Computed values

* NbSiC2, (11-20) film, about 8 Å thick: optB88-vdW workfunction 4.27 eV
* CsRb in Pm-3m, (110) surface, 12.2 Å film: DFT-PBE workfunction 2.15 eV
* B2 YAu in Pm-3m, (110) surface, 12.7 Å film: revPBE workfunction 3.17 eV
* monoclinic ReWSe4 in Cm, 2D sheet, 2 layers: DFT (r2SCAN) workfunction 4.23 eV
* BCCuRu (010) surface in No. 38, 3.5-Å-thick slab: DFT-PBEsol workfunction 4.84 eV
* Nb3CN2 in Immm, (010) surface, 4.4 Å film: optB88-vdW workfunction 3.54 eV
* 1T-chromium ditelluride, two-dimensional crystal, 4 layers thick: DFT (LDA) workfunction 5.36 eV
* SnAl2 in P6222, (11-20) surface, 11.2 Å film: DFT-PBEsol workfunction 4.21 eV
* hcp palladium (10$\bar{1}$0) surface, 9.4-Å-thick slab: PW91 workfunction 5.23 eV; vs experiment: Pd (Fm-3m): work function 5.1 eV
* ReMo3S8, 2D form: DFT (r2SCAN) workfunction 4.54 eV
* CMoNTa (11$\bar{2}$0) surface in No. 187, 5.8-Å-thick slab: DFT-PBEsol workfunction 3.94 eV
* Ca$_{2}$In (010) surface in No. 62, 8.0-Å-thick slab: WC workfunction 2.42 eV